DFT results

Compound  Symmetry  Functional  Computed lowest direct bandgap [eV]
Cu2AgInTiSe4  P-42m  DSH  2.354